| Crystal | Symmetry | System | Theory | Remark | Result |
|---|---|---|---|---|---|
| cubic Pd | Fm-3m, No. 225 | Cl in an interstitial position (Cl(i)), lowest-energy site, Cl coordinated by 6 Pd, Cl from HCl with H2 released | PBEsol on rescaled r2SCAN geometries | not checked against measurements; run without spin, though r2SCAN would give the crystal moments | solution energy (without zero-point energy) 4.26 eV; solution energy (with zero-point energy from r2SCAN) 4.27 eV |
| neutral aqueous hydrolysis of SiF3–SnH3 (a cluster mimicking SiGeSn) at the Si–Sn bond | - | +3 explicit H2O, pure H2O, associative | ωB97M-V/C-PCM//B3LYP-D4 | this method missed its lab check | Gibbs energy of the reactant complex relative to the separated reactants (25 °C) 23.6 kJ/mol; Gibbs energy of the first transition state relative to the separated reactants (Si-O forms, 25 °C) 33.2 kJ/mol; Gibbs energy of the first intermediate relative to the separated reactants (adduct, 25 °C) 23.9 kJ/mol; Gibbs energy of the second intermediate relative to the separated reactants (adduct, 25 °C) 26.3 kJ/mol; Gibbs energy of the third transition state relative to the separated reactants (Si-Sn breaks, 25 °C) 66.6 kJ/mol; Gibbs energy of the third intermediate relative to the separated reactants (with the bond broken and a new group on the center, 25 °C) 41.7 kJ/mol |
| the gas-phase protolysis HfCl4 + CH3OH → Hf(CH3O)Cl3 + HCl | - | - | ωB97X-D3(BJ) | - | Hf-Cl distance (reacting bond in the first reactant) 2.31 Å; Hf-Cl Mayer bond order (reacting bond in the first reactant) 1.17; Hirshfeld charge on the Hf in the first reactant 0.66 e; H-O distance (reacting bond in the second reactant) 0.96 Å; H-O Mayer bond order (reacting bond in the second reactant) 0.98 |
| amorphous InGaZnO4 of low density (4.75 g/cm³) | - | Zn atom (bonded to 4 O at 1.92 to 2.02 Å), defect-free, quenched sample 5 | DFT (r2SCAN) | such values missed their lab check; a learned potential made the glass | quadrupole coupling C_Q of ⁶⁷Zn -5.9 MHz; field-gradient asymmetry η 0.87 |